DFT results

PtAl (P2₁3), unsupported (100) film with a thickness of 0.73 nm, made, thickness: 6 atomic layers, both terminations: Al/Pt, cut 0.92 Å above the next Al/Pt layer, top-face adsorbate: F (ordered, 4.2 atoms/nm²), T: 300 K, current: in-plane <100> axis of higher conductance | DFT-r2SCAN (remark: not checked against measurements) | ballistic conductance per unit width for a Fermi level shift of -0.2 eV 3.41 G₀/nm | ballistic conductance per unit width for a Fermi level shift of -0.1 eV 3.36 G₀/nm | ballistic conductance per unit width for a Fermi level shift of +0.1 eV 3.59 G₀/nm | ballistic conductance per unit width for a Fermi level shift of +0.2 eV 3.99 G₀/nm
amorphous HfSiO₄ network, reaction Si-O + CH3OH → Si-OCH3 + H-O of one molecule with one Si-O bond, representative scissile bond of 1.62 Å, attacked Si center 4-fold coordinated by O, departing O 2-fold by Si with a bond angle of 133° | PBE0-D3(BJ) on r2SCAN+rVV10 geometries (remark: not checked against measurements; a learned potential made the glass; the search is unsure in glasses with a metal) | reactant complex energy with respect to the isolated molecule and the empty glass 0.97 eV
a-In–Ga–Zn–O with cation ratio In:Ga:Zn = 1:2:1, Zn atom (bonded to 4 O; 3.67 Å from the defect) at interstitial H (charge -1; as a hydroxyl; nearest metals Ga at 2.4 Å, Ga at 2.5 Å, In at 3.1 Å, Ga at 3.3 Å and Ga at 3.3 Å) | HSE06 on r2SCAN geometries (remark: such values missed their lab check; a learned potential made the glass; metals trap two of the electrons, and in HSE06 such forms are almost never as stable as charge +1; includes a lasting rearrangement of the glass) | ⁶⁷Zn NQCC (C_Q) 23.4 MHz
SiF₂I₂* → SiF₂I* + I* elementary reaction on Si-terminated ZrSi₂ ((021) facet, axes c < a < b) | rev-vdW-DF2 (remark: this method missed its lab check; the saddle has no imaginary mode on a rigid slab; the saddle is mainly another motion than the bond's breaking) | energy barrier for the surface reaction from the adsorbed initial state 0.02 eV | apparent activation energy relative to the gas-phase reactant -0.58 eV
the reaction SiCl2F2* → SiClF2* + Cl* on Si-terminated HfSi(210) (axes b < c < a) | optB88-vdW//rev-vdW-DF2 (remark: not checked against measurements) | reaction energy for separately adsorbed reactants and products -1.81 eV
amorphous In-Ga oxide (In:Ga = 1:2), In atom (bonded to 7 O; 2.95 Å from the defect) at interstitial H (charge -1; as H on metal; nearest metals Ga at 1.5 Å, Ga at 1.9 Å, Ga at 2.8 Å, In at 3.0 Å and Ga at 3.1 Å) | HSE06 on r2SCAN geometries (remark: such values missed their lab check, which had only other elements; a learned potential made the glass; usually not the lowest form at this charge) | ¹¹⁵In quadrupolar coupling constant C_Q -92 MHz
ordered Mg₀.₇₅Cd₀.₂₅Te (P4̄3m), Cd-site Ir (IrCd), atomically ordered alloy, growth limit most favourable to defect formation, iridium and cadmium chemical potentials of 0 and -0.52 eV, respectively, measured from the elements | r2SCAN+rVV10 with HSE06 band edges (remark: not checked against measurements) | formation energy (charge +2, Fermi level at VBM) 1.82 eV | formation energy (charge +1, Fermi level at VBM) 2.10 eV | formation energy (charge 0, Fermi level at VBM) 2.91 eV | formation energy (charge -1, Fermi level at VBM) 5.03 eV | formation energy (charge -2, Fermi level at VBM) 7.84 eV | formation energy (E_F = E_g/2) 2.91 eV
HfZrO4 (Pc), N on O's site next to Sr on Hf's site, polar orthorhombic phase, Hf and Zr in alternate (001) planes, charge +2, spin 1/2, on the O site with 2 Hf and 1 Zr at a mean 2.11 Å, about C1 symmetry, nucleus: O with 1 N at 1.35 Å, 2 Hf at 2.35 Å and 2 Zr at 2.48 to 2.51 Å, 1.35 Å from the atom with the most spin | DFT-HSE06 | ¹⁷O principal hyperfine coupling constant (smallest in magnitude) 10.9 MHz | principal component of A(¹⁷O) with the second-largest magnitude 13.0 MHz | principal component of A(¹⁷O) with the largest absolute value -79.7 MHz | core-polarization contribution to the ¹⁷O isotropic hyperfine coupling constant 23.7 MHz
bare SnO₂(110) in the rutile structure, ordered monolayer of the thiol C6HF5S (R-SH → RS* + H*, R = pentafluorophenyl, H* on a surface anion), grafting density 2.33 molecules/nm², 1 per simulation cell | r2SCAN+rVV10 on rev-vdW-DF2 geometries (remark: this kind of calculation missed its lab check; sensitive to the slab's thickness; such changes were mostly too negative) | work function shift ΔΦ on coating (vacuum-level step, excluding band bending) -0.31 eV
β-Si3N4 (P63/m), Hf on Si's site next to P on Si's site, charge 0, spin 1/2, about C1 symmetry, nucleus: Hf with 5 N at 1.99 to 2.71 Å, part of the defect and with the most spin | DFT-HSE06 (remark: hardly checked against measurements for such a metal; this charge is never the stable one; the orbital term is left out, and may be large; the isotropic part lacks core polarization) | ¹⁷⁷Hf HFC principal value A_ii (lowest in magnitude) 34.2 MHz | principal component of A(¹⁷⁷Hf) with the second-largest magnitude 38.6 MHz | principal component of A(¹⁷⁷Hf) with the largest absolute value 85.4 MHz
amorphous Si2N2O with 1.7 NH2, 3.4 OH and 3.4 NH per nm², etch step (*N)(*O)2SiF + HCl(g) → (*O)2SiClF···*NH (HCl adding across the Si-N back bond), at the Si that starts bonded to F at 1.59, O at 1.62, O at 1.62 and N at 1.70 Å, 1.18 nm² cell | HSE06-D3(BJ)//r2SCAN+rVV10 (remark: one patch of a glass that a learned potential made; one site of one small amorphous model; the surface is metastable, as it has a lower form) | theoretical initial thin-slab band gap including surface states 5.27 eV | highest occupied level of the slab relative to the vacuum level before reaction -6.69 eV | vacuum-referenced lowest unoccupied eigenvalue of the slab prior to the step -1.42 eV
gas-phase protolysis Ti(CH3)2Cp2 + HCl → Ti(CH3)Cp2Cl + CH4 | ωB97X-D3(BJ) | activation entropy at 298 K and 1 bar relative to the separated reactants on the singlet surface -160.3 J/(mol K) | ΔZPE‡ (singlet, relative to separated reactants) 5.5 kJ mol⁻¹